compound  system  method  remark  result
clean Si(001) 2×1  reaction H2O(g) → OH* + H* (dissociative adsorption) at the two atoms of one dimer (bare Ge and bare Ge), 2.36 nm² cell  RPBE//r2SCAN+rVV10  r2SCAN+rVV10 missed its lab check on barriers  transition-state energy (relative to the separated reactants) 0.68 eV; reverse barrier 1.36 eV
OH-terminated amorphous TiO2 (4.1 OH nm⁻²)  reaction O-H* + MoO2(acac)2 → O-MoO(OH)(acac)2* (MoO2(acac)2 = bis(acetylacetonato)dioxomolybdenum), 1.46 nm² cell  optB88-vdW//r2SCAN+rVV10  r2SCAN+rVV10 missed its lab check on barriers; a higher saddle may lie on the way; a lower path may exist; one patch of a glass that a learned potential made  transition-state energy (relative to the separated reactants) -0.71 eV
clean (0001) surface of ruthenium  reaction Ru(tmm)(CO)3 → Ru(tmm)(CO)2* + CO* (Ru(tmm)(CO)3 = tricarbonyl(trimethylenemethane)ruthenium) at a full inhibitor layer of pentanenitrile (bound by BuCN → C5H8N* + ½ H2; 2.5 per nm²), 1.57 nm² cell  rev-vdW-DF2//r2SCAN+rVV10  not checked against measurements; from a constrained structure, not a true saddle; the inhibitors move aside, over an unknown barrier; the top may be a constrained point on the way into the layer  transition-state energy (relative to the separated reactants) 0.61 eV; shift of the transition-state energy by the inhibitor (inhibited less uninhibited surface, each at its best site) 3.95 eV
amorphous HfO2 with 6.7 OH per nm²  reaction Hf(NMe2)4 → HfC8H24N4(H)* (in which the surface's O-H bond parts, with what it took from the surface in brackets; Hf(NMe2)4 = tetrakis(dimethylamido)hafnium) at a full inhibitor layer of trimethoxy(propyl)silane (bound by Si(nPr)(OMe)3 + H* → SiC5H13O2* + CH4O; 2.5 per nm²), 1.19 nm² cell  HSE06-D3(BJ)//r2SCAN+rVV10  not checked against measurements; an unconfirmed saddle; one patch of a glass that a learned potential made  transition-state energy (relative to the separated reactants) 0.55 eV; activation barrier (from the adsorbed state) 1.25 eV; shift of the transition-state energy by the inhibitor (inhibited less uninhibited surface, each at its best site) 3.02 eV
OH-terminated amorphous SiO2 (4.1 OH nm⁻²)  reaction O-H* + Ru(tmm)(CO)3 → O-Ru(CO)3(tmm·H)* (Ru(tmm)(CO)3 = tricarbonyl(trimethylenemethane)ruthenium) at a full inhibitor layer of butyltrihydroxysilane (bound by Si(nBu)(OH)3 + H* → SiC4H11O2* + H2O; 2.8 per nm²), 1.45 nm² cell  ωB97M-V//r2SCAN+rVV10  not checked against measurements; from a constrained structure, not a true saddle; one patch of a glass that a learned potential made; the slab has a lower form; the true top may be higher  transition-state energy (relative to the separated reactants) -0.11 eV; activation barrier (from the adsorbed state) 0.65 eV; shift of the transition-state energy by the inhibitor (inhibited less uninhibited surface, each at its best site) -0.24 eV
Si52N56H16 supercell representing Si-rich amorphous SiN:H with 13 at% H  reaction Si-H + HF → Si-F + H2 of one molecule with one Si-H bond, at one 1.49 Å bond picked for a low transition state, with the attacked Si bonded to 1 H, 2 N and 1 Si, and the leaving H to 1 Si  r2SCAN+rVV10  barely checked against measurements; the glass is a bond-switching model; probably about 0.2 eV too low, to judge by coupled cluster on molecules  transition-state energy (relative to the free gas and the empty glass) 0.48 eV; activation barrier (from the molecule's lowest state beside the bond) 1.10 eV
non-crystalline Si3N4 with 4.3 surface NH2 and 4.3 surface NH per square nanometer  reaction [CH3O3S]* + HfCl4 → Cl* + [CH3O3S]HfCl3 at a full inhibitor layer of methanesulfonic acid (bound by MeSO3H + NH2* → CH3SO3* + NH3; 3.4 per nm²), less one molecule per cell,, 1.16 nm² cell  optB88-vdW//r2SCAN+rVV10  not checked against measurements; its edge-sharing tetrahedra may be unusually reactive; one patch of a glass that a learned potential made; the slab has a lower form  transition-state energy (relative to the separated reactants) 0.84 eV; activation barrier (from the adsorbed state) 2.08 eV; reaction energy (from the separated reactants to the adsorbed products) 0.48 eV; reaction energy (from the separated reactants to the separated products) 0.56 eV
low-k organosilicate glass (SiCOH) with a 2:3 CH3:Si ratio (Si27C18O45H54 supercell)  reaction Si-CH3 + CH3OH → Si-OCH3 + CH4 of one molecule with one Si-CH3 bond, at one 1.85 Å bond picked as typical, with the attacked Si bonded to 3 O and 1 C, and the leaving C to 3 H and 1 Si at angles of 111°, 111° and 111° to the bond  PBE0-D3(BJ) on r2SCAN+rVV10 geometries  barely checked against measurements; the glass is a bond-switching model; probably about 0.2 eV too low, to judge by coupled cluster on molecules  transition-state energy (relative to the free gas and the empty glass) 1.93 eV; activation barrier (from the molecule's lowest state beside the bond) 2.32 eV
clean (111) surface of copper  reaction SiH2I2 → SiH2I* + I* at a full inhibitor layer of aniline (bound by aniline → C6H6N* + ½ H2; 5.4 per nm²), 1.48 nm² cell  optB88-vdW//r2SCAN+rVV10  not checked against measurements; from a constrained structure, not a true saddle  transition-state energy (relative to the separated reactants) 2.99 eV; activation barrier (from the adsorbed state) 3.43 eV
Cu2O(100) with 5.6 bridging OH per nm² (a model of copper's native oxide)  reaction C4H9S* + H2 → BuSH + H* at a full inhibitor layer of butanethiol (bound by BuSH + OH* → C4H9S* + H2O; 5.6 per nm²), 1.43 nm² cell  optB88-vdW//r2SCAN+rVV10  r2SCAN+rVV10 missed its lab check on layers' densities and losses; a higher saddle may lie on the way  transition-state energy (relative to the separated reactants) 1.80 eV; largest barrier from a minimum on the path itself 1.29 eV
OH-terminated amorphous Al2O3 (7.2 OH nm⁻²)  reaction Hf(OiPr)4 → Hf(OiPr)3* + OiPr* (Hf(OiPr)4 = tetraisopropoxohafnium), 2.22 nm² cell  rev-vdW-DF2//r2SCAN+rVV10  r2SCAN+rVV10 missed its lab check on barriers; a higher saddle may lie on the way; an unconfirmed saddle; one patch of a glass that a learned potential made; other bonds change too; the saddle may be that of another motion; the slab has a lower form  transition-state energy (relative to the separated reactants) -2.16 eV
TiN(111) capped by 1 ML O in the next-layer N positions, with one in three O bearing H  reaction O-H* + MoCl5 → O-MoCl4* + HCl, 0.93 nm² cell  r2SCAN+rVV10  this method missed its lab check on barriers; the saddle may be that of another motion  transition-state energy (relative to the separated reactants) -1.33 eV
model native oxide of Mo: a-MoO3, 4.1 OH nm⁻²  reaction [C4H9S]* + HfCl4 → Cl* + [C4H9S]HfCl3 at a full inhibitor layer of butanethiol (bound by BuSH + OH* → C4H9S* + H2O; 4.1 per nm²), 1.46 nm² cell  rev-vdW-DF2//r2SCAN+rVV10  not checked against measurements; from a constrained structure, not a true saddle; one patch of a glass that a learned potential made; the products lie above the transition state  transition-state energy (relative to the separated reactants) 0.75 eV
clean (110) surface of tungsten  reaction [C2H5O]* + Hf(OtBu)4 → OtBu* + [C2H5O]Hf(OtBu)3 (Hf(OtBu)4 = tetrakis(tert-butoxo)hafnium) at a full inhibitor layer of ethanol (bound by EtOH → C2H5O* + ½ H2; 6.7 per nm²), 1.48 nm² cell  r2SCAN+rVV10  not checked against measurements; from a constrained structure, not a true saddle  transition-state energy (relative to the separated reactants) 4.56 eV; activation barrier (from the adsorbed state) 5.35 eV
x = 1.75 composition of a-SiOₓ modeled by Si40O70  reaction Si-Si + H2O → Si-OH + H-Si of one molecule with one Si-Si bond, at one 2.29 Å bond picked for a low transition state and as typical, with the attacked Si bonded to 3 O and 1 Si, and the leaving Si to 3 O and 1 Si at angles of 100°, 109° and 120° to the bond  PBE0-D3(BJ) on r2SCAN+rVV10 geometries  barely checked against measurements; the glass is a bond-switching model; other bonds change too; probably about 0.2 eV too low, to judge by coupled cluster on molecules  transition-state energy (relative to the free gas and the empty glass) 1.88 eV; activation barrier (from the molecule's lowest state beside the bond) 1.58 eV
organosilicate glass (SiCOH) with one methyl group to three Si (modelled as Si30C10O55H30)  reaction Si-O + H2 → Si-H + H-O of one molecule with one Si-O bond, at one 1.62 Å bond picked for a low transition state, with the attacked Si bonded to 4 O, and the leaving O to 2 Si at an angle of 122° to the bond  r2SCAN on r2SCAN+rVV10 geometries  barely checked against measurements; the glass is a bond-switching model; probably about 0.2 eV too low, to judge by coupled cluster on molecules  transition-state energy (relative to the free gas and the empty glass) 2.20 eV; activation barrier (from the molecule's lowest state beside the bond) 2.22 eV
borophosphosilicate glass with three B and two P to 14 Si (modelled as Si28B6P4O75)  reaction B-O + H2 → B-H + H-O of one molecule with one B-O bond, lowest found in a search over such bonds  rev-vdW-DF2 on r2SCAN+rVV10 geometries  barely checked against measurements; the glass is a bond-switching model; probably about 0.2 eV too low, to judge by coupled cluster on molecules; the attacked bond doesn't fully break  transition-state energy (relative to the free gas and the empty glass) 0.87 eV
amorphous Zr2Al2O7  reaction Al-O + NH3 → Al-NH2 + H-O of one molecule with one Al-O bond, at one 1.78 Å bond picked as typical, with the attacked Al bonded to 5 O, and the leaving O to 2 Al and 1 Zr at angles of 95° and 136° to the bond  PBE0-D3(BJ) on r2SCAN+rVV10 geometries  barely checked against measurements; a learned potential made the glass; other bonds change too; probably about 0.2 eV too low, to judge by coupled cluster on molecules; the search is unsure in glasses with a metal; the attacked bond doesn't fully break; includes a lasting rearrangement of the glass  transition-state energy (relative to the free gas and the empty glass) 2.32 eV
hydrogenated amorphous silicon carbide (SiC:H) with 42% H (modelled as Si40C44H60)  reaction Si-Si + HCl → Si-Cl + H-Si of one molecule with one Si-Si bond, at one 2.49 Å bond picked for a low product, with the attacked Si bonded to 1 H, 2 C and 1 Si, and the leaving Si to 3 C and 1 Si at angles of 98°, 107° and 135° to the bond  r2SCAN+rVV10  barely checked against measurements; the glass is a bond-switching model; probably about 0.2 eV too low, to judge by coupled cluster on molecules; the highest of 3 saddles  transition-state energy (relative to the free gas and the empty glass) 2.18 eV; activation barrier (from the molecule's lowest state beside the bond) 1.89 eV
bare Co(0001)  reaction MoO2Cl2 → MoO2Cl* + Cl* at a full inhibitor layer of aniline (bound by aniline → C6H6N* + ½ H2; 2.0 per nm²), 1.47 nm² cell  rev-vdW-DF2//r2SCAN+rVV10  not checked against measurements; a higher saddle may lie on the way; from a constrained structure, not a true saddle; the inhibitors move aside, over an unknown barrier  transition-state energy (relative to the separated reactants) -2.24 eV
native oxide of Co metal (wurtzite CoO(0001) model, 5.7 bridging OH groups per nm²)  reaction MoF6 → MoF5* + F*, 1.40 nm² cell  rev-vdW-DF2//r2SCAN+rVV10  r2SCAN+rVV10 missed its lab check on barriers; a higher saddle may lie on the way; a lower path may exist; other bonds change too; the saddle may be that of another motion; this method nearly closes the oxide's gap  transition-state energy (relative to the separated reactants) -2.37 eV
Si44N62H26 model of a-SiN:H with 20% hydrogen content  reaction Si-H + HF → Si-F + H2 of one molecule with one Si-H bond, at one 1.49 Å bond picked as typical, with the attacked Si bonded to 1 H and 3 N, and the leaving H to 1 Si  PBE0-D3(BJ) on r2SCAN+rVV10 geometries  barely checked against measurements; the glass is a bond-switching model; probably about 0.2 eV too low, to judge by coupled cluster on molecules  transition-state energy (relative to the free gas and the empty glass) 1.55 eV; activation barrier (from the molecule's lowest state beside the bond) 2.00 eV
clean (110) surface of molybdenum  reaction Hf(NMe2)4 → Hf(NMe2)3* + NMe2* (Hf(NMe2)4 = tetrakis(dimethylamido)hafnium) at a full inhibitor layer of acetylacetone (enol) (bound by Hacac → C5H7O2* + ½ H2; 3.3 per nm²), 1.54 nm² cell  r2SCAN+rVV10  not checked against measurements; from a constrained structure, not a true saddle; the inhibitors move aside, over an unknown barrier  transition-state energy (relative to the separated reactants) 4.00 eV; activation barrier (from the adsorbed state) 4.77 eV; shift of the transition-state energy by the inhibitor (inhibited less uninhibited surface, each at its best site) 7.20 eV